First-principles data

## Fe5MoHf2B2 (P4/mbm, #127)
DFT-r2SCAN results
electronic DOS at the Fermi energy: 0.30 per eV per atom